With hybrid DFT (HSE06), we obtain for orthorhombic MgAlSi (space group Pnma, orthorhombic) (r2SCAN structure, axes b < a < c) a Sharvin conductance per unit area through the (001) plane of 0.568 ×10¹⁵ S/m², a Sharvin conductance per unit area through the (100) plane of 0.276 ×10¹⁵ S/m², a Sharvin conductance per unit area through the (010) plane of 0.650 ×10¹⁵ S/m², a Sharvin conductance per unit area through the (110) plane of 0.576 ×10¹⁵ S/m², a Sharvin conductance per unit area through the (101) plane of 0.412 ×10¹⁵ S/m² and a Sharvin conductance per unit area through the (011) plane of 0.617 ×10¹⁵ S/m². Calculations on FeB-type titanium monosilicide (space group Pnma, orthorhombic) with DFT (PBEsol) (remark: not checked against measurements) yield a Sharvin conductance per unit area through the (001) plane of 0.244 ×10¹⁵ S/m², a Sharvin conductance per unit area through the (100) plane of 0.246 ×10¹⁵ S/m², a Sharvin conductance per unit area through the (010) plane of 0.258 ×10¹⁵ S/m², a Sharvin conductance per unit area through the (110) plane of 0.253 ×10¹⁵ S/m², a Sharvin conductance per unit area through the (101) plane of 0.251 ×10¹⁵ S/m² and a Sharvin conductance per unit area through the (011) plane of 0.257 ×10¹⁵ S/m². Calculations on hexagonal LaCu₂ (space group P6/mmm, hexagonal) (r2SCAN structure) with hybrid DFT (HSE06) yield a Sharvin conductance per unit area through the (0001) plane of 0.488 ×10¹⁵ S/m², a Sharvin conductance per unit area through the (101̄0) plane of 0.686 ×10¹⁵ S/m², a Sharvin conductance per unit area through the (112̄0) plane of 0.710 ×10¹⁵ S/m² and a Sharvin conductance per unit area through the (101̄1) plane of 0.638 ×10¹⁵ S/m². Calculations on YRu2Si2 (space group I4/mmm) (r2SCAN structure) with r2SCAN+SOC yield a Sharvin conductance per unit area through the (001) plane of 0.666 ×10¹⁵ S/m², a Sharvin conductance per unit area through the (100) plane of 0.510 ×10¹⁵ S/m², a Sharvin conductance per unit area through the (110) plane of 0.486 ×10¹⁵ S/m², a Sharvin conductance per unit area through the (101) plane of 0.540 ×10¹⁵ S/m² and a Sharvin conductance per unit area through the (111) plane of 0.491 ×10¹⁵ S/m². Calculations on tetragonal LaIr₂B₂C (space group I4/mmm, tetragonal) (r2SCAN structure) with LAK yield a Sharvin conductance per unit area through the (001) plane of 0.459 ×10¹⁵ S/m², a Sharvin conductance per unit area through the (100) plane of 0.641 ×10¹⁵ S/m², a Sharvin conductance per unit area through the (110) plane of 0.633 ×10¹⁵ S/m², a Sharvin conductance per unit area through the (101) plane of 0.619 ×10¹⁵ S/m² and a Sharvin conductance per unit area through the (111) plane of 0.624 ×10¹⁵ S/m². Calculations on orthorhombic ScIrGe (space group Pnma, orthorhombic) (r2SCAN structure, axes b < a < c) with r2SCAN+SOC yield a Sharvin conductance per unit area through the (001) plane of 0.153 ×10¹⁵ S/m², a Sharvin conductance per unit area through the (100) plane of 0.111 ×10¹⁵ S/m², a Sharvin conductance per unit area through the (010) plane of 0.140 ×10¹⁵ S/m², a Sharvin conductance per unit area through the (110) plane of 0.136 ×10¹⁵ S/m², a Sharvin conductance per unit area through the (101) plane of 0.139 ×10¹⁵ S/m² and a Sharvin conductance per unit area through the (011) plane of 0.152 ×10¹⁵ S/m². Calculations on rhombohedral germanium triphosphide (GeP₃) (space group R3̄m, rhombohedral) (r2SCAN structure) with r2SCAN+SOC yield a Sharvin conductance per unit area through the (0001) plane of 0.405 ×10¹⁵ S/m², a Sharvin conductance per unit area through the (101̄0) plane of 0.293 ×10¹⁵ S/m², a Sharvin conductance per unit area through the (112̄0) plane of 0.301 ×10¹⁵ S/m² and a Sharvin conductance per unit area through the (101̄1) plane of 0.326 ×10¹⁵ S/m². With hybrid DFT (HSE06), we obtain for orthorhombic SrPtSn (space group Pnma, orthorhombic) (r2SCAN structure, axes b < a < c) a Sharvin conductance per unit area through the (001) plane of 0.310 ×10¹⁵ S/m², a Sharvin conductance per unit area through the (100) plane of 0.250 ×10¹⁵ S/m², a Sharvin conductance per unit area through the (010) plane of 0.340 ×10¹⁵ S/m², a Sharvin conductance per unit area through the (110) plane of 0.320 ×10¹⁵ S/m², a Sharvin conductance per unit area through the (101) plane of 0.298 ×10¹⁵ S/m² and a Sharvin conductance per unit area through the (011) plane of 0.348 ×10¹⁵ S/m². With DFT (PBEsol), we obtain for MnP-type platinum monogermanide (r2SCAN structure, axes b < a < c) a Sharvin conductance per unit area through the (111) plane of 0.426 ×10¹⁵ S/m². With hybrid DFT (HSE06), we obtain for cubic ZrHg₃ (space group Pm3̄m, cubic) (r2SCAN structure) (remark: the lattice has imaginary phonons at 295 K in one or more functionals) a Sharvin conductance per unit area through the (001) plane of 0.602 ×10¹⁵ S/m², a Sharvin conductance per unit area through the (110) plane of 0.637 ×10¹⁵ S/m² and a Sharvin conductance per unit area through the (111) plane of 0.642 ×10¹⁵ S/m². With DFT (PBEsol), we obtain for CaCu5-type YCu₅ (r2SCAN structure) a Sharvin conductance per unit area through the (0001) plane of 0.973 ×10¹⁵ S/m², a Sharvin conductance per unit area through the (101̄0) plane of 0.601 ×10¹⁵ S/m², a Sharvin conductance per unit area through the (112̄0) plane of 0.632 ×10¹⁵ S/m² and a Sharvin conductance per unit area through the (101̄1) plane of 0.885 ×10¹⁵ S/m². Calculations on 1H-CaAlSi (r2SCAN structure) with hybrid DFT (HSE06) yield a Sharvin conductance per unit area through the (0001) plane of 0.299 ×10¹⁵ S/m², a Sharvin conductance per unit area through the (101̄0) plane of 0.421 ×10¹⁵ S/m², a Sharvin conductance per unit area through the (112̄0) plane of 0.417 ×10¹⁵ S/m² and a Sharvin conductance per unit area through the (101̄1) plane of 0.394 ×10¹⁵ S/m². Calculations on orthorhombic MoPt (space group Pmma, orthorhombic) with r2SCAN+SOC (remark: not checked against measurements) yield a Sharvin conductance per unit area through the (001) plane of 0.430 ×10¹⁵ S/m², a Sharvin conductance per unit area through the (100) plane of 0.722 ×10¹⁵ S/m², a Sharvin conductance per unit area through the (010) plane of 0.813 ×10¹⁵ S/m², a Sharvin conductance per unit area through the (110) plane of 0.869 ×10¹⁵ S/m², a Sharvin conductance per unit area through the (101) plane of 0.643 ×10¹⁵ S/m² and a Sharvin conductance per unit area through the (011) plane of 0.774 ×10¹⁵ S/m². Calculations on tetragonal YCoIn₅ (space group P4/mmm, tetragonal) (r2SCAN structure) with LAK yield a Sharvin conductance per unit area through the (001) plane of 0.272 ×10¹⁵ S/m², a Sharvin conductance per unit area through the (100) plane of 0.398 ×10¹⁵ S/m², a Sharvin conductance per unit area through the (110) plane of 0.431 ×10¹⁵ S/m², a Sharvin conductance per unit area through the (101) plane of 0.382 ×10¹⁵ S/m² and a Sharvin conductance per unit area through the (111) plane of 0.409 ×10¹⁵ S/m². With r2SCAN+SOC, we obtain for hcp strontium (space group P6₃/mmc, hexagonal) (r2SCAN structure) a Sharvin conductance per unit area through the (0001) plane of 0.312 ×10¹⁵ S/m², a Sharvin conductance per unit area through the (101̄0) plane of 0.216 ×10¹⁵ S/m², a Sharvin conductance per unit area through the (112̄0) plane of 0.222 ×10¹⁵ S/m² and a Sharvin conductance per unit area through the (101̄1) plane of 0.260 ×10¹⁵ S/m². With r2SCAN+SOC, we obtain for Nb4B3C2 (space group Cmcm) (r2SCAN structure, axes c < a < b) a Sharvin conductance per unit area through the (001) plane of 0.427 ×10¹⁵ S/m², a Sharvin conductance per unit area through the (100) plane of 0.419 ×10¹⁵ S/m², a Sharvin conductance per unit area through the (010) plane of 0.162 ×10¹⁵ S/m², a Sharvin conductance per unit area through the (110) plane of 0.418 ×10¹⁵ S/m², a Sharvin conductance per unit area through the (101) plane of 0.410 ×10¹⁵ S/m² and a Sharvin conductance per unit area through the (011) plane of 0.426 ×10¹⁵ S/m². With TASK, we obtain for cubic LiNi₂Si (space group Fm3̄m, cubic) (remark: not checked against measurements) a Sharvin conductance per unit area through the (001) plane of 1.15 ×10¹⁵ S/m², a Sharvin conductance per unit area through the (110) plane of 1.20 ×10¹⁵ S/m², a Sharvin conductance per unit area through the (111) plane of 1.24 ×10¹⁵ S/m² and a ⟨G/A⟩ in the ballistic limit, averaged over all plane normals of 1.20 ×10¹⁵ S/m². Calculations on Sc2Ir5SiB2 (space group P4/mbm) (r2SCAN structure) with LAK yield a Sharvin conductance per unit area through the (001) plane of 0.559 ×10¹⁵ S/m², a Sharvin conductance per unit area through the (100) plane of 0.172 ×10¹⁵ S/m², a Sharvin conductance per unit area through the (110) plane of 0.175 ×10¹⁵ S/m², a Sharvin conductance per unit area through the (101) plane of 0.530 ×10¹⁵ S/m² and a Sharvin conductance per unit area through the (111) plane of 0.505 ×10¹⁵ S/m². With r2SCAN+SOC, we obtain for Mo2GaC MAX phase (space group P63/mmc) (r2SCAN structure) a Sharvin conductance per unit area through the (0001) plane of 0.518 ×10¹⁵ S/m², a Sharvin conductance per unit area through the (101̄0) plane of 0.898 ×10¹⁵ S/m², a Sharvin conductance per unit area through the (112̄0) plane of 0.900 ×10¹⁵ S/m² and a Sharvin conductance per unit area through the (101̄1) plane of 0.889 ×10¹⁵ S/m². With TASK, we obtain for orthorhombic Al₂CuMg (space group Cmcm, orthorhombic) (remark: not checked against measurements) a Sharvin conductance per unit area through the (001) plane of 0.677 ×10¹⁵ S/m², a Sharvin conductance per unit area through the (100) plane of 0.600 ×10¹⁵ S/m², a Sharvin conductance per unit area through the (010) plane of 0.487 ×10¹⁵ S/m², a Sharvin conductance per unit area through the (110) plane of 0.598 ×10¹⁵ S/m², a Sharvin conductance per unit area through the (101) plane of 0.652 ×10¹⁵ S/m² and a Sharvin conductance per unit area through the (011) plane of 0.641 ×10¹⁵ S/m². Calculations on orthorhombic La₃Tl₅ (space group Cmcm, orthorhombic) (r2SCAN structure, axes b < a < c) with hybrid DFT (HSE06) yield a Sharvin conductance per unit area through the (111) plane of 0.235 ×10¹⁵ S/m². Calculations on SrAuCd (space group Pnma) (r2SCAN structure, axes b < a < c) with LAK yield a Sharvin conductance per unit area through the (111) plane of 0.434 ×10¹⁵ S/m². Calculations on tetragonal ditungsten nitride (W₂N) (space group I4₁/amd, tetragonal) with TASK (remark: not checked against measurements; the lattice has imaginary phonons at 295 K in one or more functionals) yield a Sharvin conductance per unit area through the (001) plane of 0.723 ×10¹⁵ S/m², a Sharvin conductance per unit area through the (100) plane of 0.871 ×10¹⁵ S/m², a Sharvin conductance per unit area through the (110) plane of 0.864 ×10¹⁵ S/m², a Sharvin conductance per unit area through the (101) plane of 0.862 ×10¹⁵ S/m², a Sharvin conductance per unit area through the (111) plane of 0.864 ×10¹⁵ S/m² and a ⟨G/A⟩ in the ballistic limit, averaged over all plane normals of 0.842 ×10¹⁵ S/m². With LAK, we obtain for SrAu2Ge2 (space group I4/mmm) (r2SCAN structure) a Sharvin conductance per unit area through the (001) plane of 0.615 ×10¹⁵ S/m², a Sharvin conductance per unit area through the (100) plane of 0.481 ×10¹⁵ S/m², a Sharvin conductance per unit area through the (110) plane of 0.463 ×10¹⁵ S/m², a Sharvin conductance per unit area through the (101) plane of 0.501 ×10¹⁵ S/m² and a Sharvin conductance per unit area through the (111) plane of 0.480 ×10¹⁵ S/m².